Relaxed structures from a DFT study of the etch step (*O)3SiCl + Cl2(g) → (*O)2SiCl2 + *OCl (Cl2 breaking the Si-O back bond) on α-cristobalite SiO2(101) with 4.9 Cl per nm²

They can include metastable forms, forms that only their symmetry keeps from distorting, and reference structures, such as a clean host or a free molecule. Many lattices were held, and may come from another functional. Learned potentials proposed many of the starting structures, and made any amorphous part.

A slab (10 Cl, 8 H, 56 O and 32 Si atoms), relaxed in r2SCAN+rVV10 with the first 40 atoms held:
106
Lattice="12.8567 0 0 -2.0524 12.6918 0 0 0 25" pbc="T T F"
H 7.08 2.814 6
H 3.353 5.987 6
H -0.375 9.16 6
H 8.755 12.333 6
H 1.73 0.184 6.474
H 10.859 3.357 6.474
H 7.132 6.53 6.474
H 3.405 9.703 6.474
O 5.86 1.102 7.332
O 2.133 4.275 7.332
O 11.262 7.448 7.332
O 7.535 10.621 7.332
Si 6.589 2.542 7.355
Si 2.862 5.715 7.355
Si -0.866 8.888 7.355
Si 8.264 12.061 7.355
Si 2.254 0.295 7.843
O 9.267 0.518 7.774
Si 11.383 3.467 7.843
O 5.539 3.691 7.774
Si 7.656 6.64 7.843
O 1.812 6.864 7.774
Si 3.929 9.813 7.843
O 10.941 10.037 7.774
O 0 2.816 7.898
O 9.129 5.989 7.898
O 5.402 9.162 7.898
O 1.675 12.335 7.898
Si 5.232 0.017 8.345
O 2.383 1.84 8.29
Si 1.505 3.19 8.345
O 11.512 5.013 8.29
Si 10.634 6.363 8.345
O 7.785 8.186 8.29
Si 6.907 9.536 8.345
O 4.058 11.358 8.29
O 7.806 2.577 8.414
O 4.078 5.75 8.414
O 0.351 8.923 8.414
O 9.481 12.096 8.414
Si 9.103 1.718 8.843
Si 5.376 4.891 8.842
Si 1.65 8.066 8.842
Si 10.779 11.238 8.843
O 10.408 2.674 8.868
O 6.681 5.847 8.867
O 2.954 9.022 8.867
O -0.774 12.194 8.868
O 5.263 0.648 9.835
O 1.533 3.82 9.835
O 10.666 6.989 9.836
O 6.945 10.163 9.836
O 8.902 1.11 10.323
O 5.174 4.281 10.32
O 1.457 7.463 10.325
O 10.577 10.631 10.323
Si 4.764 0.388 11.348
Si 1.034 3.555 11.346
Si 10.158 6.731 11.346
Si 6.442 9.909 11.347
O 0.305 2.116 11.378
O 9.421 5.296 11.381
O 5.702 8.475 11.386
O 1.982 11.64 11.38
O 11.038 0.606 11.797
Si 9.566 1.272 11.788
O 3.723 1.542 11.782
O 7.309 3.775 11.798
Si 5.839 4.446 11.784
O -0.017 4.7 11.783
O 3.588 6.961 11.815
Si 2.116 7.624 11.793
O 9.121 7.889 11.774
O -0.141 10.128 11.795
Si -1.615 10.79 11.788
O 5.404 11.07 11.768
O 9.721 2.83 12.183
O 5.998 6.004 12.173
O 2.259 9.178 12.207
O -1.465 12.346 12.193
Si 12.525 0.97 12.314
Si 8.795 4.142 12.313
Si 5.08 7.32 12.321
Si 1.342 10.498 12.32
O 6.013 0.454 12.369
O 2.282 3.625 12.368
O 11.404 6.788 12.372
O 7.687 9.971 12.374
O 8.613 0.52 12.845
Si 3.567 2.764 12.832
O 4.882 3.696 12.839
Si -0.164 5.929 12.823
O 1.154 6.853 12.828
Si 8.971 9.105 12.832
O 10.29 10.031 12.84
Si 5.244 12.281 12.829
Cl 12.459 1.591 14.236
Cl 8.737 4.744 14.241
Cl 5.046 7.913 14.25
Cl 1.268 11.133 14.234
Cl 3.296 2.089 14.709
Cl -0.41 5.272 14.715
Cl 8.711 8.414 14.705
Cl 4.964 11.576 14.693
Cl 1.696 7.73 15.88
Cl 2.76 9.026 16.952

A slab (10 Cl, 8 H, 56 O and 32 Si atoms), relaxed in r2SCAN+rVV10 with the first 40 atoms held:
106
Lattice="12.8567 0 0 -2.0524 12.6918 0 0 0 25" pbc="T T F"
H 7.08 2.814 6
H 3.353 5.987 6
H -0.375 9.16 6
H 8.755 12.333 6
H 1.73 0.184 6.474
H 10.859 3.357 6.474
H 7.132 6.53 6.474
H 3.405 9.703 6.474
O 5.86 1.102 7.332
O 2.133 4.275 7.332
O 11.262 7.448 7.332
O 7.535 10.621 7.332
Si 6.589 2.542 7.355
Si 2.862 5.715 7.355
Si -0.866 8.888 7.355
Si 8.264 12.061 7.355
Si 2.254 0.295 7.843
O 9.267 0.518 7.774
Si 11.383 3.467 7.843
O 5.539 3.691 7.774
Si 7.656 6.64 7.843
O 1.812 6.864 7.774
Si 3.929 9.813 7.843
O 10.941 10.037 7.774
O 0 2.816 7.898
O 9.129 5.989 7.898
O 5.402 9.162 7.898
O 1.675 12.335 7.898
Si 5.232 0.017 8.345
O 2.383 1.84 8.29
Si 1.505 3.19 8.345
O 11.512 5.013 8.29
Si 10.634 6.363 8.345
O 7.785 8.186 8.29
Si 6.907 9.536 8.345
O 4.058 11.358 8.29
O 7.806 2.577 8.414
O 4.078 5.75 8.414
O 0.351 8.923 8.414
O 9.481 12.096 8.414
Si 5.378 4.894 8.833
Si 1.649 8.065 8.839
Si 10.779 11.239 8.841
Si 9.097 1.713 8.867
O 10.408 2.665 8.867
O 6.679 5.851 8.868
O 2.954 9.02 8.867
O -0.771 12.192 8.867
O 1.496 3.792 9.846
O 10.669 7.056 9.81
O 7.012 10.138 9.827
O 5.292 0.621 9.862
O 5.158 4.269 10.297
O 1.449 7.443 10.31
O 10.57 10.648 10.325
O 8.863 1.154 10.371
O 9.361 5.356 11.214
Si 0.902 3.571 11.331
Si 10.118 6.788 11.303
Si 6.485 9.852 11.308
Si 4.746 0.507 11.38
O 0.085 2.177 11.381
O 5.29 10.983 11.444
O 5.802 8.405 11.476
O 3.579 1.613 11.611
O 2.069 11.727 11.56
O -0.096 4.78 11.708
O 7.271 3.81 11.807
Si 5.777 4.43 11.776
O 3.572 7.013 11.827
Si 2.082 7.639 11.782
O 9.082 7.942 11.768
O -0.136 10.287 11.799
Si -1.64 10.865 11.791
Si 9.423 1.355 11.881
O 10.863 0.625 11.981
O 9.661 2.93 12.201
Si 8.763 4.268 12.247
O 5.951 5.968 12.202
O 2.2 9.199 12.154
O -1.585 12.426 12.188
Si 12.38 1.027 12.367
O 2.111 3.609 12.404
O 11.342 6.83 12.359
Si 5.064 7.29 12.377
O 7.688 10.061 12.354
Si 1.349 10.544 12.375
O 5.863 0.842 12.511
Si 3.435 2.761 12.749
O 4.735 3.712 12.768
Si -0.22 5.97 12.797
O 1.109 6.883 12.818
Si 8.957 9.168 12.825
O 10.299 10.057 12.839
O 8.411 0.73 12.986
Cl 4.728 10.78 13.029
Si 6.965 0.93 13.692
Cl 8.86 5.159 14.061
Cl 12.442 1.646 14.289
Cl 4.995 7.731 14.349
Cl 1.253 10.976 14.348
Cl 3.251 1.948 14.586
Cl 6.904 2.715 14.649
Cl -0.452 5.259 14.667
Cl 8.643 8.543 14.711
Cl 4.58 12.447 15.343

A slab (10 Cl, 8 H, 56 O and 32 Si atoms), relaxed in r2SCAN+rVV10 with the first 40 atoms held:
106
Lattice="12.8567 0 0 -2.0524 12.6918 0 0 0 25" pbc="T T F"
H 7.08 2.814 6
H 3.353 5.987 6
H -0.375 9.16 6
H 8.755 12.333 6
H 1.73 0.184 6.474
H 10.859 3.357 6.474
H 7.132 6.53 6.474
H 3.405 9.703 6.474
O 5.86 1.102 7.332
O 2.133 4.275 7.332
O 11.262 7.448 7.332
O 7.535 10.621 7.332
Si 6.589 2.542 7.355
Si 2.862 5.715 7.355
Si -0.866 8.888 7.355
Si 8.264 12.061 7.355
Si 2.254 0.295 7.843
O 9.267 0.518 7.774
Si 11.383 3.467 7.843
O 5.539 3.691 7.774
Si 7.656 6.64 7.843
O 1.812 6.864 7.774
Si 3.929 9.813 7.843
O 10.941 10.037 7.774
O 0 2.816 7.898
O 9.129 5.989 7.898
O 5.402 9.162 7.898
O 1.675 12.335 7.898
Si 5.232 0.017 8.345
O 2.383 1.84 8.29
Si 1.505 3.19 8.345
O 11.512 5.013 8.29
Si 10.634 6.363 8.345
O 7.785 8.186 8.29
Si 6.907 9.536 8.345
O 4.058 11.358 8.29
O 7.806 2.577 8.414
O 4.078 5.75 8.414
O 0.351 8.923 8.414
O 9.481 12.096 8.414
Si 9.104 1.719 8.846
Si 5.377 4.892 8.841
Si 1.649 8.065 8.842
Si 10.778 11.238 8.842
O 10.409 2.673 8.867
O 6.68 5.848 8.867
O 2.954 9.02 8.868
O -0.774 12.193 8.868
O 5.268 0.644 9.837
O 1.537 3.813 9.838
O 10.67 7.008 9.829
O 6.949 10.159 9.834
O 8.903 1.127 10.332
O 5.179 4.279 10.32
O 1.446 7.457 10.321
O 10.575 10.631 10.322
Si 4.766 0.387 11.349
O 9.446 5.285 11.333
Si 10.166 6.732 11.337
Si 6.441 9.913 11.344
O 0.306 2.122 11.399
Si 1.038 3.559 11.351
O 5.693 8.484 11.398
O 1.97 11.647 11.381
O 5.406 11.084 11.739
O 11.032 0.62 11.811
Si 9.558 1.283 11.804
O 3.728 1.548 11.777
O 7.319 3.791 11.802
Si 5.847 4.453 11.782
O -0.002 4.717 11.777
O 3.582 6.955 11.793
Si 2.111 7.622 11.785
O 9.116 7.873 11.788
O -0.144 10.129 11.795
Si -1.618 10.789 11.787
O 9.712 2.837 12.22
O 5.997 6.013 12.168
O 2.264 9.18 12.184
O -1.473 12.345 12.195
Si 12.521 0.972 12.328
Si 8.808 4.168 12.305
Si 5.067 7.319 12.316
Si 1.342 10.494 12.313
O 6.005 0.443 12.383
O 2.287 3.628 12.373
O 11.41 6.792 12.365
O 7.688 9.973 12.366
Si 3.577 2.771 12.823
O 4.891 3.702 12.839
Si -0.16 5.936 12.829
O 1.156 6.867 12.84
Si 8.966 9.102 12.832
O 10.29 10.022 12.837
Si 5.243 12.271 12.827
O 8.605 0.518 12.851
Cl 8.769 4.879 14.192
Cl 1.278 11.103 14.238
Cl 12.462 1.576 14.256
Cl 4.999 7.884 14.254
Cl 3.326 2.091 14.708
Cl -0.423 5.249 14.704
Cl 8.687 8.447 14.715
Cl 4.987 11.491 14.664
Cl 6.592 2.249 15.458
Cl 8.428 1.892 16.144

A slab (10 Cl, 8 H, 56 O and 32 Si atoms), relaxed in r2SCAN+rVV10 with the first 40 atoms held:
106
Lattice="12.8567 0 0 -2.0524 12.6918 0 0 0 25" pbc="T T F"
H 7.08 2.814 6
H 3.353 5.987 6
H -0.375 9.16 6
H 8.755 12.333 6
H 1.73 0.184 6.474
H 10.859 3.357 6.474
H 7.132 6.53 6.474
H 3.405 9.703 6.474
O 5.86 1.102 7.332
O 2.133 4.275 7.332
O 11.262 7.448 7.332
O 7.535 10.621 7.332
Si 6.589 2.542 7.355
Si 2.862 5.715 7.355
Si -0.866 8.888 7.355
Si 8.264 12.061 7.355
Si 2.254 0.295 7.843
O 9.267 0.518 7.774
Si 11.383 3.467 7.843
O 5.539 3.691 7.774
Si 7.656 6.64 7.843
O 1.812 6.864 7.774
Si 3.929 9.813 7.843
O 10.941 10.037 7.774
O 0 2.816 7.898
O 9.129 5.989 7.898
O 5.402 9.162 7.898
O 1.675 12.335 7.898
Si 5.232 0.017 8.345
O 2.383 1.84 8.29
Si 1.505 3.19 8.345
O 11.512 5.013 8.29
Si 10.634 6.363 8.345
O 7.785 8.186 8.29
Si 6.907 9.536 8.345
O 4.058 11.358 8.29
O 7.806 2.577 8.414
O 4.078 5.75 8.414
O 0.351 8.923 8.414
O 9.481 12.096 8.414
Si 9.103 1.719 8.842
Si 5.377 4.892 8.843
Si 1.65 8.065 8.843
Si 10.779 11.238 8.843
O 10.408 2.674 8.867
O 6.681 5.847 8.867
O 2.954 9.021 8.868
O -0.774 12.194 8.868
O 5.263 0.649 9.833
O 1.537 3.822 9.833
O 10.673 6.991 9.834
O 6.942 10.165 9.835
O 8.902 1.113 10.323
O 5.177 4.288 10.325
O 1.452 7.459 10.324
O 10.58 10.635 10.325
Si 4.771 0.405 11.35
Si 1.043 3.581 11.349
Si 10.173 6.753 11.348
O 0.308 2.144 11.403
O 9.435 5.32 11.41
O 5.709 8.488 11.403
Si 6.447 9.923 11.352
O 1.984 11.662 11.406
O 11.044 0.619 11.79
Si 9.57 1.284 11.785
O 3.73 1.565 11.77
O 7.32 3.795 11.793
Si 5.846 4.458 11.787
O 0.003 4.739 11.772
O 3.593 6.967 11.797
Si 2.12 7.631 11.787
O 9.137 7.921 11.754
O -0.135 10.141 11.794
Si -1.609 10.801 11.788
O 5.409 11.086 11.77
O 9.729 2.844 12.174
O 6 6.016 12.184
O 2.273 9.19 12.179
O -1.456 12.362 12.182
Si 12.528 0.98 12.312
Si 8.803 4.154 12.323
Si 5.077 7.329 12.324
Si 1.349 10.501 12.323
O 6.026 0.48 12.362
O 2.297 3.651 12.365
O 11.424 6.825 12.367
O 7.696 9.993 12.374
O 8.622 0.535 12.847
Si 3.576 2.78 12.828
O 4.896 3.704 12.847
Si -0.153 5.956 12.829
O 1.168 6.88 12.846
Si 8.979 9.123 12.827
O 10.297 10.051 12.849
Si 5.25 12.3 12.829
Cl 12.448 1.575 14.248
Cl 8.729 4.723 14.259
Cl 5.006 7.92 14.254
Cl 1.274 11.083 14.256
Cl 3.291 2.085 14.696
Cl -0.433 5.26 14.698
Cl 8.71 8.388 14.68
Cl 4.962 11.606 14.694
Cl 8.642 12.033 15.779
Cl 7.662 10.894 17.088

A slab (10 Cl, 8 H, 56 O and 32 Si atoms), relaxed in r2SCAN+rVV10 with the first 40 atoms held:
106
Lattice="12.8567 0 0 -2.0524 12.6918 0 0 0 25" pbc="T T F"
H 7.08 2.814 6
H 3.353 5.987 6
H -0.375 9.16 6
H 8.755 12.333 6
H 1.73 0.184 6.474
H 10.859 3.357 6.474
H 7.132 6.53 6.474
H 3.405 9.703 6.474
O 5.86 1.102 7.332
O 2.133 4.275 7.332
O 11.262 7.448 7.332
O 7.535 10.621 7.332
Si 6.589 2.542 7.355
Si 2.862 5.715 7.355
Si -0.866 8.888 7.355
Si 8.264 12.061 7.355
Si 2.254 0.295 7.843
O 9.267 0.518 7.774
Si 11.383 3.467 7.843
O 5.539 3.691 7.774
Si 7.656 6.64 7.843
O 1.812 6.864 7.774
Si 3.929 9.813 7.843
O 10.941 10.037 7.774
O 0 2.816 7.898
O 9.129 5.989 7.898
O 5.402 9.162 7.898
O 1.675 12.335 7.898
Si 5.232 0.017 8.345
O 2.383 1.84 8.29
Si 1.505 3.19 8.345
O 11.512 5.013 8.29
Si 10.634 6.363 8.345
O 7.785 8.186 8.29
Si 6.907 9.536 8.345
O 4.058 11.358 8.29
O 7.806 2.577 8.414
O 4.078 5.75 8.414
O 0.351 8.923 8.414
O 9.481 12.096 8.414
Si 9.103 1.719 8.843
Si 5.376 4.892 8.842
Si 1.65 8.065 8.843
Si 10.779 11.238 8.842
O 10.408 2.674 8.868
O 6.681 5.848 8.867
O 2.954 9.021 8.868
O -0.774 12.193 8.868
O 5.26 0.654 9.83
O 1.54 3.822 9.834
O 10.675 6.991 9.834
O 6.941 10.165 9.838
O 8.905 1.112 10.325
O 5.175 4.285 10.323
O 1.454 7.459 10.325
O 10.578 10.632 10.322
Si 4.772 0.397 11.345
Si 1.049 3.568 11.349
Si 10.178 6.736 11.347
O 0.322 2.128 11.393
O 9.448 5.297 11.391
O 5.715 8.467 11.384
Si 6.451 9.903 11.354
O 2 11.647 11.397
O 11.054 0.615 11.785
Si 9.58 1.274 11.785
O 3.726 1.544 11.783
O 7.323 3.785 11.783
Si 5.849 4.446 11.784
O 0.005 4.72 11.78
O 3.594 6.958 11.8
Si 2.122 7.621 11.789
O 9.135 7.893 11.764
O -0.13 10.134 11.78
Si -1.606 10.794 11.782
O 5.408 11.054 11.797
O 9.726 2.83 12.19
O 6 6.002 12.188
O 2.272 9.179 12.189
O -1.452 12.35 12.184
O 6.04 0.478 12.342
Si 12.537 0.974 12.315
Si 8.805 4.146 12.316
Si 5.081 7.319 12.319
Si 1.351 10.493 12.315
O 2.303 3.639 12.365
O 11.427 6.807 12.367
O 7.699 9.965 12.379
O 8.638 0.507 12.845
Si 3.579 2.768 12.832
O 4.904 3.684 12.842
Si -0.15 5.94 12.832
O 1.17 6.865 12.845
Si 8.988 9.102 12.831
O 10.303 10.035 12.838
Si 5.254 12.294 12.822
Cl 12.458 1.573 14.242
Cl 8.721 4.747 14.242
Cl 5.03 7.931 14.243
Cl 1.261 11.092 14.243
Cl 3.302 2.086 14.706
Cl -0.43 5.254 14.704
Cl 8.747 8.39 14.696
Cl 4.91 11.659 14.707
Cl 6.457 10.053 16.93
Cl 7.33 8.761 18.168

A slab (10 Cl, 8 H, 56 O and 32 Si atoms), relaxed in r2SCAN+rVV10 with the first 40 atoms held:
106
Lattice="12.8567 0 0 -2.0524 12.6918 0 0 0 25" pbc="T T F"
H 7.08 2.814 6
H 3.353 5.987 6
H -0.375 9.16 6
H 8.755 12.333 6
H 1.73 0.184 6.474
H 10.859 3.357 6.474
H 7.132 6.53 6.474
H 3.405 9.703 6.474
O 5.86 1.102 7.332
O 2.133 4.275 7.332
O 11.262 7.448 7.332
O 7.535 10.621 7.332
Si 6.589 2.542 7.355
Si 2.862 5.715 7.355
Si -0.866 8.888 7.355
Si 8.264 12.061 7.355
Si 2.254 0.295 7.843
O 9.267 0.518 7.774
Si 11.383 3.467 7.843
O 5.539 3.691 7.774
Si 7.656 6.64 7.843
O 1.812 6.864 7.774
Si 3.929 9.813 7.843
O 10.941 10.037 7.774
O 0 2.816 7.898
O 9.129 5.989 7.898
O 5.402 9.162 7.898
O 1.675 12.335 7.898
Si 5.232 0.017 8.345
O 2.383 1.84 8.29
Si 1.505 3.19 8.345
O 11.512 5.013 8.29
Si 10.634 6.363 8.345
O 7.785 8.186 8.29
Si 6.907 9.536 8.345
O 4.058 11.358 8.29
O 7.806 2.577 8.414
O 4.078 5.75 8.414
O 0.351 8.923 8.414
O 9.481 12.096 8.414
Si 9.103 1.718 8.843
Si 5.376 4.892 8.843
Si 1.65 8.066 8.842
Si 10.779 11.238 8.843
O 10.407 2.675 8.867
O 6.681 5.847 8.867
O 2.954 9.021 8.868
O -0.774 12.194 8.868
O 5.266 0.647 9.835
O 1.535 3.821 9.835
O 10.669 6.992 9.835
O 6.944 10.167 9.834
O 8.904 1.11 10.323
O 5.177 4.284 10.323
O 1.452 7.462 10.323
O 10.58 10.63 10.324
Si 4.775 0.386 11.35
Si 1.046 3.554 11.349
Si 10.173 6.731 11.348
Si 6.452 9.907 11.348
O 0.324 2.112 11.384
O 9.445 5.291 11.386
O 5.725 8.467 11.386
O 1.996 11.638 11.39
O 11.05 0.608 11.786
Si 9.575 1.268 11.785
O 3.732 1.539 11.782
O 7.321 3.78 11.79
Si 5.848 4.444 11.785
O -0.007 4.695 11.792
O 3.6 6.959 11.784
Si 2.126 7.62 11.784
O 9.131 7.882 11.782
O -0.13 10.127 11.786
Si -1.605 10.786 11.786
O 5.406 11.057 11.779
O 9.726 2.825 12.188
O 6.001 6 12.187
O 2.27 9.173 12.199
O -1.457 12.342 12.195
Si 12.534 0.967 12.314
Si 8.806 4.141 12.314
Si 5.083 7.318 12.315
Si 1.351 10.491 12.32
O 6.03 0.457 12.364
O 2.3 3.629 12.363
O 11.426 6.795 12.365
O 7.705 9.977 12.364
O 8.63 0.506 12.843
Si 3.579 2.761 12.832
O 4.899 3.685 12.842
Si -0.148 5.931 12.825
O 1.176 6.844 12.827
Si 8.981 9.105 12.832
O 10.306 10.022 12.842
Si 5.254 12.278 12.831
Cl 12.456 1.583 14.237
Cl 8.739 4.748 14.24
Cl 5.007 7.923 14.239
Cl 1.268 11.107 14.24
Cl 3.298 2.081 14.705
Cl -0.408 5.282 14.72
Cl 8.701 8.423 14.705
Cl 4.967 11.591 14.702
Cl 1.615 7.672 15.97
Cl 2.737 9 16.942

A slab (10 Cl, 8 H, 56 O and 32 Si atoms), relaxed in r2SCAN+rVV10 with the first 40 atoms held:
106
Lattice="12.8567 0 0 -2.0524 12.6918 0 0 0 25" pbc="T T F"
H 7.08 2.814 6
H 3.353 5.987 6
H -0.375 9.16 6
H 8.755 12.333 6
H 1.73 0.184 6.474
H 10.859 3.357 6.474
H 7.132 6.53 6.474
H 3.405 9.703 6.474
O 5.86 1.102 7.332
O 2.133 4.275 7.332
O 11.262 7.448 7.332
O 7.535 10.621 7.332
Si 6.589 2.542 7.355
Si 2.862 5.715 7.355
Si -0.866 8.888 7.355
Si 8.264 12.061 7.355
Si 2.254 0.295 7.843
O 9.267 0.518 7.774
Si 11.383 3.467 7.843
O 5.539 3.691 7.774
Si 7.656 6.64 7.843
O 1.812 6.864 7.774
Si 3.929 9.813 7.843
O 10.941 10.037 7.774
O 0 2.816 7.898
O 9.129 5.989 7.898
O 5.402 9.162 7.898
O 1.675 12.335 7.898
Si 5.232 0.017 8.345
O 2.383 1.84 8.29
Si 1.505 3.19 8.345
O 11.512 5.013 8.29
Si 10.634 6.363 8.345
O 7.785 8.186 8.29
Si 6.907 9.536 8.345
O 4.058 11.358 8.29
O 7.806 2.577 8.414
O 4.078 5.75 8.414
O 0.351 8.923 8.414
O 9.481 12.096 8.414
Si 5.379 4.892 8.849
Si 1.646 8.065 8.845
Si 10.772 11.235 8.848
Si 9.101 1.714 8.856
O 10.407 2.669 8.867
O 6.681 5.849 8.867
O 2.942 9.034 8.863
O -0.774 12.185 8.868
O 1.531 3.807 9.839
O 10.684 7.014 9.828
O 7.076 10.135 9.837
O 5.232 0.592 9.859
O 8.879 1.124 10.343
O 5.191 4.306 10.34
O 1.481 7.489 10.338
O 10.524 10.639 10.33
Cl 4.29 10.546 10.981
Si 1.002 3.534 11.339
O 9.48 5.288 11.331
Si 10.23 6.719 11.348
Si 4.732 0.436 11.389
O 0.273 2.095 11.372
Si 6.732 9.795 11.369
O 6.1 8.317 11.45
O 1.879 11.75 11.623
O 3.667 1.617 11.676
O 3.695 7.158 11.738
O -0.136 10.164 11.662
O 10.984 0.597 11.831
Si 9.52 1.285 11.822
O 7.322 3.8 11.832
Si 5.829 4.424 11.824
O -0.057 4.674 11.758
Si 2.154 7.648 11.802
Si -1.61 10.793 11.768
O 9.198 7.849 11.861
O 5.644 10.913 11.9
O 9.716 2.848 12.198
O -1.511 12.343 12.201
Si 12.478 0.965 12.323
Si 8.824 4.182 12.306
O 5.955 5.944 12.324
O 11.501 6.802 12.346
O 2.138 9.173 12.322
O 5.982 0.609 12.394
O 2.229 3.644 12.385
Si 5.179 7.346 12.351
O 7.938 10.027 12.39
Si 1.246 10.506 12.415
Si 3.513 2.762 12.803
O 4.848 3.657 12.842
Si -0.1 5.9 12.813
O 1.282 6.732 12.801
O 8.573 0.581 12.916
Si 9.131 9.073 12.916
O 10.468 9.956 12.902
Si 7.095 0.53 13.558
Cl 12.428 1.598 14.241
Cl 8.844 4.919 14.187
Cl 5.044 8.042 14.241
Cl 0.961 10.968 14.359
Cl 3.232 1.974 14.635
Cl -0.371 5.252 14.7
Cl 4.776 11.582 14.704
Cl 6.907 2.116 14.802
Cl 8.786 8.448 14.791

A slab (10 Cl, 8 H, 56 O and 32 Si atoms), relaxed in r2SCAN+rVV10 with the first 40 atoms held:
106
Lattice="12.8567 0 0 -2.0524 12.6918 0 0 0 25" pbc="T T F"
H 7.08 2.814 6
H 3.353 5.987 6
H -0.375 9.16 6
H 8.755 12.333 6
H 1.73 0.184 6.474
H 10.859 3.357 6.474
H 7.132 6.53 6.474
H 3.405 9.703 6.474
O 5.86 1.102 7.332
O 2.133 4.275 7.332
O 11.262 7.448 7.332
O 7.535 10.621 7.332
Si 6.589 2.542 7.355
Si 2.862 5.715 7.355
Si -0.866 8.888 7.355
Si 8.264 12.061 7.355
Si 2.254 0.295 7.843
O 9.267 0.518 7.774
Si 11.383 3.467 7.843
O 5.539 3.691 7.774
Si 7.656 6.64 7.843
O 1.812 6.864 7.774
Si 3.929 9.813 7.843
O 10.941 10.037 7.774
O 0 2.816 7.898
O 9.129 5.989 7.898
O 5.402 9.162 7.898
O 1.675 12.335 7.898
Si 5.232 0.017 8.345
O 2.383 1.84 8.29
Si 1.505 3.19 8.345
O 11.512 5.013 8.29
Si 10.634 6.363 8.345
O 7.785 8.186 8.29
Si 6.907 9.536 8.345
O 4.058 11.358 8.29
O 7.806 2.577 8.414
O 4.078 5.75 8.414
O 0.351 8.923 8.414
O 9.481 12.096 8.414
Si 9.11 1.74 8.838
Si 5.378 4.893 8.85
Si 1.65 8.066 8.843
Si 10.781 11.238 8.846
O 10.422 2.669 8.862
O 6.684 5.841 8.866
O 2.955 9.018 8.863
O -0.773 12.194 8.865
O 5.183 0.67 9.838
O 1.501 3.817 9.834
O 10.657 7.015 9.826
O 7.107 9.977 9.872
O 5.175 4.31 10.342
O 1.444 7.465 10.323
O 10.593 10.659 10.337
O 8.881 1.308 10.381
Cl 5.565 12.017 10.848
Si 0.906 3.642 11.322
Si 10.072 6.881 11.323
Si 6.427 9.632 11.287
O 5.015 10.486 11.336
Si 4.652 0.503 11.359
O 0.079 2.259 11.408
O 9.159 5.549 11.376
O 5.886 8.123 11.373
O 2.023 11.703 11.53
O 3.447 1.56 11.625
O -0.089 4.863 11.665
O 9.133 8.136 11.692
Si 2.056 7.661 11.806
Si -1.677 10.928 11.82
Si 9.483 1.556 11.874
O 7.254 3.768 11.893
Si 5.745 4.357 11.855
O 3.527 6.99 11.86
O -0.197 10.289 11.928
O 10.861 0.726 11.983
O 9.785 3.132 12.08
O -1.574 12.505 12.143
O 2.185 9.216 12.188
Si 8.719 4.325 12.321
Si 12.389 1.092 12.376
O 2.123 3.68 12.385
O 11.287 6.862 12.388
Si 5.027 7.228 12.405
O 7.494 9.987 12.447
Si 1.324 10.555 12.415
O 5.783 0.864 12.465
O 5.823 5.842 12.464
Si 3.359 2.714 12.764
O 4.739 3.536 12.794
Si -0.259 6.009 12.794
O 1.055 6.94 12.842
Si 8.891 9.255 12.838
O 10.145 10.267 12.868
O 8.413 1.123 12.99
Si 6.955 0.75 13.573
Cl 4.967 8.067 14.239
Cl 12.417 1.649 14.315
Cl 8.719 4.889 14.256
Cl 4.969 11.577 14.341
Cl 1.31 11.043 14.374
Cl 3.053 1.939 14.596
Cl -0.506 5.231 14.633
Cl 8.723 8.457 14.678
Cl 6.58 2.04 15.08

A slab (10 Cl, 8 H, 56 O and 32 Si atoms), relaxed in r2SCAN+rVV10 with the first 40 atoms held:
106
Lattice="12.8567 0 0 -2.0524 12.6918 0 0 0 25" pbc="T T F"
H 7.08 2.814 6
H 3.353 5.987 6
H -0.375 9.16 6
H 8.755 12.333 6
H 1.73 0.184 6.474
H 10.859 3.357 6.474
H 7.132 6.53 6.474
H 3.405 9.703 6.474
O 5.86 1.102 7.332
O 2.133 4.275 7.332
O 11.262 7.448 7.332
O 7.535 10.621 7.332
Si 6.589 2.542 7.355
Si 2.862 5.715 7.355
Si -0.866 8.888 7.355
Si 8.264 12.061 7.355
Si 2.254 0.294 7.843
O 9.266 0.518 7.774
Si 11.383 3.467 7.843
O 5.539 3.691 7.774
Si 7.656 6.64 7.843
O 1.812 6.864 7.774
Si 3.929 9.813 7.843
O 10.942 10.037 7.774
O 0 2.816 7.898
O 9.129 5.989 7.898
O 5.402 9.162 7.898
O 1.675 12.335 7.898
Si 5.232 0.017 8.345
O 2.383 1.84 8.29
Si 1.505 3.19 8.345
O 11.512 5.013 8.29
Si 10.634 6.363 8.345
O 7.785 8.186 8.29
Si 6.907 9.536 8.345
O 4.058 11.358 8.29
O 7.806 2.577 8.414
O 4.078 5.75 8.414
O 0.351 8.923 8.414
O 9.48 12.096 8.414
Si 5.378 4.894 8.833
Si 1.649 8.066 8.839
Si 10.778 11.239 8.841
Si 9.098 1.713 8.867
O 10.408 2.665 8.867
O 6.678 5.852 8.869
O 2.955 9.02 8.868
O -0.772 12.192 8.868
O 1.498 3.795 9.845
O 10.671 7.055 9.81
O 7.011 10.14 9.826
O 5.295 0.621 9.862
O 5.158 4.264 10.295
O 1.448 7.444 10.311
O 10.568 10.648 10.325
O 8.865 1.15 10.369
O 9.368 5.35 11.215
Si 0.906 3.567 11.33
Si 10.122 6.784 11.304
Si 6.485 9.85 11.308
Si 4.75 0.499 11.381
O 0.094 2.17 11.376
O 5.293 10.984 11.448
O 5.801 8.404 11.468
O 2.07 11.718 11.549
O 3.585 1.605 11.618
O -0.096 4.771 11.713
O 7.275 3.807 11.801
Si 5.781 4.426 11.771
O 3.574 7.012 11.819
Si 2.083 7.634 11.782
O 9.085 7.935 11.771
O -0.136 10.281 11.795
Si -1.64 10.861 11.79
Si 9.427 1.349 11.879
O 10.868 0.62 11.976
O 9.664 2.923 12.2
Si 8.767 4.262 12.246
O 5.955 5.965 12.19
O 2.196 9.193 12.161
O -1.581 12.421 12.191
Si 12.385 1.023 12.365
O 2.118 3.607 12.399
O 11.348 6.826 12.358
Si 5.066 7.286 12.369
O 7.689 10.055 12.354
Si 1.348 10.541 12.371
O 5.867 0.822 12.514
Si 3.441 2.759 12.751
O 4.741 3.71 12.766
Si -0.217 5.963 12.8
O 1.114 6.872 12.818
Si 8.958 9.162 12.826
O 10.3 10.052 12.839
O 8.417 0.72 12.982
Cl 4.727 10.766 13.028
Si 6.972 0.917 13.692
Cl 8.862 5.15 14.062
Cl 12.443 1.651 14.284
Cl 5.001 7.718 14.343
Cl 1.253 10.989 14.34
Cl 3.255 1.957 14.592
Cl 6.905 2.706 14.642
Cl -0.453 5.258 14.67
Cl 8.647 8.539 14.714
Cl 4.604 12.439 15.349
